{"formula": "Ru growth on Ru(10-11) by thermal ALD with successive exposures to Ru(C6H6)(cyclohexa-1,3-diene), O2 and H2", "case": "doses: 10 Pa for 2 s then 100 Pa for 10 s then 100 Pa for 10 s, with 5 s purges, chd: 1,3-cyclohexadiene", "xc": "a mean-field microkinetic model on optB88-vdW//rev-vdW-DF2 (worse than guessing on published processes)", "remark": "this model missed its lab check; the model has no sink for the precursor's carbon, so any that stays limits growth; saturation is unsure, as dense layers rebuild the surface; self-limited growth", "net Ru atom uptake per ALD cycle at 200 °C [atoms/nm²]": 0.55, "net Ru atom uptake per ALD cycle at 300 °C [atoms/nm²]": 1.3, "net Ru atom uptake per ALD cycle at 400 °C [atoms/nm²]": 1.5}